DFT results

| Compound | Symmetry | Theory | Result |
|---|---|---|---|
| FeB-type MnB | Pnma, orthorhombic | r²SCAN | rms vibrational amplitude of Mn in the a direction at 298 K 0.051 Å; Mn rms displacement from equilibrium along b, ⟨u_b²⟩^(1/2), at 298 K 0.049 Å; u_rms of Mn along c at 298 K 0.047 Å; rms vibrational amplitude of B in the a direction at 298 K 0.064 Å; B rms displacement from equilibrium along b, ⟨u_b²⟩^(1/2), at 298 K 0.057 Å; u_rms of B along c at 298 K 0.063 Å |
| hcp Re | P63/mmc | r²SCAN | u_rms of Re along c at 298 K 0.057 Å; rms displacement of Re perpendicular to c at 298 K 0.051 Å |
| As1 In4 P3 | Amm2, orthorhombic | r²SCAN+rVV10 | rms vibrational amplitude of In in the a direction at 298 K 0.103 Å; In rms displacement from equilibrium along b, ⟨u_b²⟩^(1/2), at 298 K 0.105 Å; u_rms of In along c at 298 K 0.104 Å; rms vibrational amplitude of As in the a direction at 298 K 0.100 Å; As rms displacement from equilibrium along b, ⟨u_b²⟩^(1/2), at 298 K 0.099 Å; u_rms of As along c at 298 K 0.098 Å |
| Al10 Ba3 O20 Pd1 | C2/m, monoclinic | r²SCAN | rms vibrational amplitude of Ba in the a direction at 298 K 0.082 Å; Ba rms displacement from equilibrium along b, ⟨u_b²⟩^(1/2), at 298 K 0.097 Å; u_rms of Ba along c at 298 K 0.098 Å; rms vibrational amplitude of Pd in the a direction at 298 K 0.058 Å; Pd rms displacement from equilibrium along b, ⟨u_b²⟩^(1/2), at 298 K 0.052 Å; u_rms of Pd along c at 298 K 0.047 Å |
| La(CN2)Cl | P21/m | r²SCAN | rms vibrational amplitude of N in the a direction at 298 K 0.076 Å; N rms displacement from equilibrium along b, ⟨u_b²⟩^(1/2), at 298 K 0.099 Å; u_rms of N along c at 298 K 0.105 Å; rms vibrational amplitude of Cl in the a direction at 298 K 0.101 Å; Cl rms displacement from equilibrium along b, ⟨u_b²⟩^(1/2), at 298 K 0.103 Å; u_rms of Cl along c at 298 K 0.098 Å |
| Cd1 Mg2 O4 Zn1 | I-42m, tetragonal | r²SCAN | u_rms of O along c at 298 K 0.091 Å; rms displacement of O perpendicular to c at 298 K 0.086 Å |
| As4 Be1 Mg1 Si2 | I-4, tetragonal | r²SCAN | u_rms of As along c at 298 K 0.085 Å; rms displacement of As perpendicular to c at 298 K 0.085 Å |
| MgMnF4 | P21/c | r²SCAN+U | rms vibrational amplitude of F in the a direction at 298 K 0.106 Å; F rms displacement from equilibrium along b, ⟨u_b²⟩^(1/2), at 298 K 0.111 Å; u_rms of F along c at 298 K 0.106 Å |
| Ir1 La3 | Pnma, orthorhombic | r²SCAN | rms vibrational amplitude of La in the a direction at 298 K 0.118 Å; La rms displacement from equilibrium along b, ⟨u_b²⟩^(1/2), at 298 K 0.132 Å; u_rms of La along c at 298 K 0.130 Å; rms vibrational amplitude of Ir in the a direction at 298 K 0.100 Å; Ir rms displacement from equilibrium along b, ⟨u_b²⟩^(1/2), at 298 K 0.180 Å; u_rms of Ir along c at 298 K 0.145 Å |
| LaAs2P | Pm | r²SCAN | rms vibrational amplitude of P in the a direction at 298 K 0.081 Å; P rms displacement from equilibrium along b, ⟨u_b²⟩^(1/2), at 298 K 0.085 Å; u_rms of P along c at 298 K 0.093 Å |
| β-ZrNBr | - | r²SCAN+rVV10 | u_rms of Zr along c at 298 K 0.074 Å; rms displacement of Zr perpendicular to c at 298 K 0.063 Å; u_rms of N along c at 298 K 0.080 Å; rms displacement of N perpendicular to c at 298 K 0.072 Å; u_rms of Br along c at 298 K 0.086 Å; rms displacement of Br perpendicular to c at 298 K 0.091 Å |
| Ni2 Sc1 Si3 | I4/mmm, tetragonal | r²SCAN | u_rms of Sc along c at 298 K 0.079 Å; rms displacement of Sc perpendicular to c at 298 K 0.073 Å; u_rms of Ni along c at 298 K 0.065 Å; rms displacement of Ni perpendicular to c at 298 K 0.067 Å; u_rms of Si along c at 298 K 0.066 Å; rms displacement of Si perpendicular to c at 298 K 0.077 Å |
| Cs1 N7 P4 | Pnma, orthorhombic | r²SCAN | rms vibrational amplitude of Cs in the a direction at 298 K 0.085 Å; Cs rms displacement from equilibrium along b, ⟨u_b²⟩^(1/2), at 298 K 0.082 Å; u_rms of Cs along c at 298 K 0.088 Å; rms vibrational amplitude of P in the a direction at 298 K 0.053 Å; P rms displacement from equilibrium along b, ⟨u_b²⟩^(1/2), at 298 K 0.052 Å; u_rms of P along c at 298 K 0.051 Å |
| Br1 C1 La1 N2 | P2_1/m, monoclinic | r²SCAN | rms vibrational amplitude of La in the a direction at 298 K 0.083 Å; La rms displacement from equilibrium along b, ⟨u_b²⟩^(1/2), at 298 K 0.076 Å; u_rms of La along c at 298 K 0.084 Å; rms vibrational amplitude of C in the a direction at 298 K 0.076 Å; C rms displacement from equilibrium along b, ⟨u_b²⟩^(1/2), at 298 K 0.091 Å; u_rms of C along c at 298 K 0.090 Å |
| Al1 Ca1 Li1 N2 | P2_1/c, monoclinic | r²SCAN | rms vibrational amplitude of Al in the a direction at 298 K 0.059 Å; Al rms displacement from equilibrium along b, ⟨u_b²⟩^(1/2), at 298 K 0.061 Å; u_rms of Al along c at 298 K 0.062 Å; rms vibrational amplitude of N in the a direction at 298 K 0.068 Å; N rms displacement from equilibrium along b, ⟨u_b²⟩^(1/2), at 298 K 0.069 Å; u_rms of N along c at 298 K 0.067 Å |
| Mg3 N4 Sr1 Ti1 | Cm, monoclinic | r²SCAN | rms vibrational amplitude of Sr in the a direction at 298 K 0.085 Å; Sr rms displacement from equilibrium along b, ⟨u_b²⟩^(1/2), at 298 K 0.090 Å; u_rms of Sr along c at 298 K 0.081 Å; rms vibrational amplitude of Mg in the a direction at 298 K 0.073 Å; Mg rms displacement from equilibrium along b, ⟨u_b²⟩^(1/2), at 298 K 0.071 Å; u_rms of Mg along c at 298 K 0.073 Å |
| Ba1 O4 Sr1 Ti1 | I4mm, tetragonal | r²SCAN | u_rms of Ba along c at 298 K 0.067 Å; rms displacement of Ba perpendicular to c at 298 K 0.076 Å; u_rms of Sr along c at 298 K 0.077 Å; rms displacement of Sr perpendicular to c at 298 K 0.093 Å; u_rms of Ti along c at 298 K 0.071 Å; rms displacement of Ti perpendicular to c at 298 K 0.070 Å |
| V4AlC3 MAX phase | - | r²SCAN | u_rms of V along c at 298 K 0.051 Å; rms displacement of V perpendicular to c at 298 K 0.050 Å; u_rms of Al along c at 298 K 0.060 Å; rms displacement of Al perpendicular to c at 298 K 0.077 Å; u_rms of C along c at 298 K 0.058 Å; rms displacement of C perpendicular to c at 298 K 0.055 Å |
| Ba3 O9 Ti1 W1 Zn1 | P6_3mc, hexagonal | r²SCAN | u_rms of Ba along c at 298 K 0.091 Å; rms displacement of Ba perpendicular to c at 298 K 0.084 Å; u_rms of Zn along c at 298 K 0.080 Å; rms displacement of Zn perpendicular to c at 298 K 0.081 Å; u_rms of Ti along c at 298 K 0.065 Å; rms displacement of Ti perpendicular to c at 298 K 0.072 Å |
| BiCo2BP2O10 | P21/m | r²SCAN+U | rms vibrational amplitude of O in the a direction at 298 K 0.082 Å; O rms displacement from equilibrium along b, ⟨u_b²⟩^(1/2), at 298 K 0.084 Å; u_rms of O along c at 298 K 0.084 Å |
| Ba1 Cr1 F6 In1 | P3m1, trigonal | r²SCAN+U | u_rms of F along c at 298 K 0.141 Å; rms displacement of F perpendicular to c at 298 K 0.133 Å |
| CsMnP | P4/nmm | r²SCAN+rVV10 | u_rms of Cs along c at 298 K 0.116 Å; rms displacement of Cs perpendicular to c at 298 K 0.127 Å; u_rms of Mn along c at 298 K 0.108 Å; rms displacement of Mn perpendicular to c at 298 K 0.090 Å; u_rms of P along c at 298 K 0.111 Å; rms displacement of P perpendicular to c at 298 K 0.091 Å |
| Pt2 Ta1 | Cmcm, orthorhombic | r²SCAN | rms vibrational amplitude of Ta in the a direction at 298 K 0.057 Å; Ta rms displacement from equilibrium along b, ⟨u_b²⟩^(1/2), at 298 K 0.062 Å; u_rms of Ta along c at 298 K 0.063 Å; rms vibrational amplitude of Pt in the a direction at 298 K 0.060 Å; Pt rms displacement from equilibrium along b, ⟨u_b²⟩^(1/2), at 298 K 0.078 Å; u_rms of Pt along c at 298 K 0.084 Å |
| Ca1 H2 O2 | C2/c, monoclinic | r²SCAN | rms vibrational amplitude of Ca in the a direction at 298 K 0.098 Å; Ca rms displacement from equilibrium along b, ⟨u_b²⟩^(1/2), at 298 K 0.091 Å; u_rms of Ca along c at 298 K 0.087 Å; rms vibrational amplitude of O in the a direction at 298 K 0.106 Å; O rms displacement from equilibrium along b, ⟨u_b²⟩^(1/2), at 298 K 0.103 Å; u_rms of O along c at 298 K 0.106 Å |
| O6 Sb2 W1 | P2_1, monoclinic | r²SCAN | rms vibrational amplitude of W in the a direction at 298 K 0.066 Å; W rms displacement from equilibrium along b, ⟨u_b²⟩^(1/2), at 298 K 0.073 Å; u_rms of W along c at 298 K 0.072 Å; rms vibrational amplitude of Sb in the a direction at 298 K 0.089 Å; Sb rms displacement from equilibrium along b, ⟨u_b²⟩^(1/2), at 298 K 0.095 Å; u_rms of Sb along c at 298 K 0.097 Å |
| BaNi(SeO4)2 | R-3 | r²SCAN+U | u_rms of Ba along c at 298 K 0.120 Å; rms displacement of Ba perpendicular to c at 298 K 0.097 Å; u_rms of Ni along c at 298 K 0.089 Å; rms displacement of Ni perpendicular to c at 298 K 0.077 Å; u_rms of Se along c at 298 K 0.087 Å; rms displacement of Se perpendicular to c at 298 K 0.074 Å |
| K1 La1 Na1 O5 Ta1 | P4/nmm, tetragonal | r²SCAN | u_rms of Ta along c at 298 K 0.067 Å; rms displacement of Ta perpendicular to c at 298 K 0.070 Å; u_rms of O along c at 298 K 0.112 Å; rms displacement of O perpendicular to c at 298 K 0.094 Å |
| Br2 Cu2 O6 Sr2 Te1 | P2_1/c, monoclinic | r²SCAN | rms vibrational amplitude of O in the a direction at 298 K 0.105 Å; O rms displacement from equilibrium along b, ⟨u_b²⟩^(1/2), at 298 K 0.079 Å; u_rms of O along c at 298 K 0.085 Å |
| CaV2O(PO4)2 | Pnma | r²SCAN+U | rms vibrational amplitude of P in the a direction at 298 K 0.067 Å; P rms displacement from equilibrium along b, ⟨u_b²⟩^(1/2), at 298 K 0.062 Å; u_rms of P along c at 298 K 0.082 Å; rms vibrational amplitude of O in the a direction at 298 K 0.093 Å; O rms displacement from equilibrium along b, ⟨u_b²⟩^(1/2), at 298 K 0.089 Å; u_rms of O along c at 298 K 0.108 Å |
| Cu1 Ga4 In1 Te8 | P-42m, tetragonal | r²SCAN+rVV10 | u_rms of Te along c at 298 K 0.111 Å; rms displacement of Te perpendicular to c at 298 K 0.113 Å |
| Z phase (CrNbN) | - | r²SCAN | u_rms of Cr along c at 298 K 0.050 Å; rms displacement of Cr perpendicular to c at 298 K 0.058 Å; u_rms of Nb along c at 298 K 0.054 Å; rms displacement of Nb perpendicular to c at 298 K 0.049 Å; u_rms of N along c at 298 K 0.063 Å; rms displacement of N perpendicular to c at 298 K 0.057 Å |
| In2BiAs | I-42d | r²SCAN+rVV10 | u_rms of In along c at 298 K 0.135 Å; rms displacement of In perpendicular to c at 298 K 0.135 Å; u_rms of Bi along c at 298 K 0.133 Å; rms displacement of Bi perpendicular to c at 298 K 0.124 Å; u_rms of As along c at 298 K 0.115 Å; rms displacement of As perpendicular to c at 298 K 0.119 Å |